Calculations on Pb2ZrSnO6 (Amm2) with MACE-MPA-0 (machine-learned potential) yield a lowest ω_opt(Γ) (< 0 if imaginary) of -73.29 cm-1.

Calculations on tetragonal CdHgS₂ (P4̄m2) (under biaxial strain of -2.25% in the (001) plane, other dimensions fixed) with DFT-PBE yield a lowest ω_opt(Γ) (< 0 if imaginary) of 29.67 cm-1.

Calculations on 2H-tungsten diselenide (P6₃/mmc) (ε_biax = -0.75% in the (0001) plane) with rev-vdW-DF2 yield a lowest ω_opt(Γ) (< 0 if imaginary) of 14.83 cm-1.

With DFT (LDA), we obtain for rhombohedral HgZnSe₂ (R3m) a lowest ω_opt(Γ) (< 0 if imaginary) of 30.97 cm-1.

Calculations on LiAlPCl (P63mc) with PET-MAD-S 1.6 (machine-learned potential) yield a lowest ω_opt(Γ) (< 0 if imaginary) of -128.7 cm-1.

With DFT-PBE, we obtain for hexagonal titanium dioxide (TiO₂) (P6₂22) (ε_biax = -1% in the (101̄0) plane) a lowest ω_opt(Γ) (< 0 if imaginary) of -34.65 cm-1, a mean clamped-ion dielectric constant of 3.655 and a mean long-wavelength refractive index of 1.912. When unstrained TiO2 (phase not stated) is measured, the refractive index is 2.555 (single crystal, at 690.7 nm, 298 K). When unstrained TiO2 (rutile, P42/mnm) is measured, the electronic permittivity is 7.

With DFT (r2SCAN), we obtain for tetragonal LiBPbO₄ (I4̄) (keeping the LiBGeO₄ lattice) a lowest ω_opt(Γ) (< 0 if imaginary) of 143.5 cm-1, a mean clamped-ion dielectric constant of 4.127, a mean long-wavelength refractive index of 2.032 and a refractive index difference ne − no of 0.079.

With DFT-PBEsol, we obtain for orthorhombic lithium indium diselenide (ε_biax = -2% in the (010) plane) a lowest ω_opt(Γ) (< 0 if imaginary) of 38.25 cm-1, a mean clamped-ion dielectric constant of 5.982 and a mean long-wavelength refractive index of 2.446. Experimentally, LiInSe2 (Pna21) has a refractive index of 2.253 (single crystal, at 2000 nm, least principal value, as-grown crystal, n_X).

With DFT-PBE, we obtain for trigonal B₃PAsSb (P3m1) a lowest ω_opt(Γ) (< 0 if imaginary) of 104.6 cm-1.

Calculations on cubic NaCsGeBr₆ (F4̄3m) with PBEsol+D3 yield a lowest ω_opt(Γ) (< 0 if imaginary) of -35.26 cm-1.

With PET-OMat-S (machine-learned potential), we obtain for trigonal GeSi₂ (P3m1) (-3% [0001] uniaxial strain) a lowest ω_opt(Γ) (< 0 if imaginary) of 69.77 cm-1.

Calculations on 1T-hafnium diselenide (ε_biax = -1% in the (0001) plane) with DFT (LDA) yield a lowest ω_opt(Γ) (< 0 if imaginary) of 99.61 cm-1.

Calculations on orthorhombic nickel monosilicide (NiSi) (Pmmn) (ε_biax = -1.2% in the (100) plane) with DFT-PBEsol yield a lowest ω_opt(Γ) (< 0 if imaginary) of 186.7 cm-1.

With SevenNet-0 (machine-learned potential), we obtain for B2 CoAl (Pm-3m) (+4.5% uniaxial strain along [111], other dimensions held) a lowest ω_opt(Γ) (< 0 if imaginary) of 190.0 cm-1.

With DFT-PBE, we obtain for GaAlSb2 (P-4m2) a lowest ω_opt(Γ) (< 0 if imaginary) of 58.87 cm-1.

Calculations on L21 NbFe₂Al with DFT-PBE yield a lowest ω_opt(Γ) (< 0 if imaginary) of 227.9 cm-1.

With MACE-MPA-0 (machine-learned potential), we obtain for rhombohedral CdInAlO₄ (R3m) ([0001] axis strained by -1.5%, remaining dimensions unchanged) a lowest ω_opt(Γ) (< 0 if imaginary) of 71.20 cm-1.

With DFT (r2SCAN), we obtain for cubic LiCuAl₂ (Fm3̄m) (keeping the LiPdAl₂ lattice) a lowest ω_opt(Γ) (< 0 if imaginary) of 175.6 cm-1.

With DFT-PBEsol, we obtain for orthorhombic Cd₂HgS₃ (Imm2) a lowest ω_opt(Γ) (< 0 if imaginary) of 33.14 cm-1.

Calculations on tetragonal IrCo₂Al (P4/mmm) with SevenNet-0 (machine-learned potential) (remark: doubtful: it relaxed to a cell whose proportions differ from the given one's by over 8%) yield a lowest ω_opt(Γ) (< 0 if imaginary) of 106.5 cm-1.

Calculations on orthorhombic titanium orthosilicate (TiSiO₄) (Cmmm) with rigid-ion Morse (force field) yield a lowest ω_opt(Γ) (< 0 if imaginary) of 40.25 cm-1.

With DFT-PBE, we obtain for monoclinic MgCd₂ZnTe₄ (Cm) a lowest ω_opt(Γ) (< 0 if imaginary) of 27.86 cm-1.

With r²SCAN+D3(BJ), we obtain for trigonal CdAl₂SnO₆ (P3̄m1) (ε_biax = -1.5% in the (0001) plane) a lowest ω_opt(Γ) (< 0 if imaginary) of 53.49 cm-1.

Calculations on open-framework silicon (Si24) with DFT-PBE yield a lowest ω_opt(Γ) (< 0 if imaginary) of 57.62 cm-1.

Calculations on trigonal HfTiS₄ (P3̄m1) (+2.4% [0001] uniaxial strain) with PBE+D3(BJ) yield a lowest ω_opt(Γ) (< 0 if imaginary) of 14.12 cm-1.

With SevenNet-0 (machine-learned potential), we obtain for tetragonal hafnium germanate (HfGeO₄) (I4₁/a) (+0.75% [110] uniaxial strain) a lowest ω_opt(Γ) (< 0 if imaginary) of 121.8 cm-1.

With PET-OMat-S+D3(BJ) (machine-learned potential), we obtain for rhombohedral MoSeTe (R3m) (applied [11̄00]–[112̄0] shear of +2.25%) a lowest ω_opt(Γ) (< 0 if imaginary) of 137.4 cm-1.

Calculations on rutile tin dioxide with DFT-PBE yield a lowest ω_opt(Γ) (< 0 if imaginary) of 108.8 cm-1.

With revPBE+D3(BJ), we obtain for PbSnPAs (R3m) (on the lattice of PbSnPSb) a lowest ω_opt(Γ) (< 0 if imaginary) of 34.50 cm-1.

Calculations on tetragonal HfZrCN (P4/mmm) with BLYP yield a lowest ω_opt(Γ) (< 0 if imaginary) of 171.6 cm-1.

With PET-OMat-S (machine-learned potential), we obtain for tetragonal ZrTiN₂ (P4/mmm) (-0.5% [001] uniaxial strain) a lowest ω_opt(Γ) (< 0 if imaginary) of 217.3 cm-1.

Calculations on B3AlIn2N6 (P31m) with SevenNet-l3i5 (machine-learned potential) yield a lowest ω_opt(Γ) (< 0 if imaginary) of -353.4 cm-1.